Computed values

DFT (r2SCAN) predicts that LuO(OH) (lutetium oxyhydroxide) (Pmn2₁) has a binding energy of a hydrogen-like donor of 61.17 meV, an orbital radius of a hydrogen-like donor of 10.1 Å and a static permittivity that screens a point charge of 11.6. DFT (r2SCAN) gives SnGeO₄ (P2/c) a binding energy of a hydrogen-like donor of 21.95 meV, an orbital radius of a hydrogen-like donor of 25.5 Å and a static permittivity that screens a point charge of 12.8. DFT (r2SCAN) gives Li₆SnGe₂O₉ (Cmc2₁) a binding energy of a hydrogen-like donor of 222.02 meV, an orbital radius of a hydrogen-like donor of 5.0 Å and a static permittivity that screens a point charge of 6.8. r2SCAN+rVV10 predicts that Ag₉GaS₆ (P2₁3) has a binding energy of a hydrogen-like donor of 14.08 meV, an orbital radius of a hydrogen-like donor of 35.0 Å and a static permittivity that screens a point charge of 14.6. DFT (r2SCAN) predicts that zinc aluminate spinel (Fd3̄m) has a binding energy of a hydrogen-like donor of 88.22 meV, an orbital radius of a hydrogen-like donor of 9.5 Å and a static permittivity that screens a point charge of 8.6. DFT (r2SCAN) gives NaLuO₂ (C2/m) a binding energy of a hydrogen-like donor of 30.96 meV, an orbital radius of a hydrogen-like donor of 14.6 Å and a static permittivity that screens a point charge of 15.8. DFT (r2SCAN) predicts that rhombohedral barium titanate (R3m) has a binding energy of a hydrogen-like donor of 34.28 meV, an orbital radius of a hydrogen-like donor of 5.4 Å and a static permittivity that screens a point charge of 37.5.